amorphous InGaZnO4 of low density (5.24 g/cm³), O atom (bonded to 3 In and 1 Zn at 2.01 to 2.29 Å), defect-free, quenched sample 1 | HSE06 on r2SCAN geometries (remark: such values missed their lab check; a learned potential made the glass) | NQCC C_Q for ¹⁷O 2.11 MHz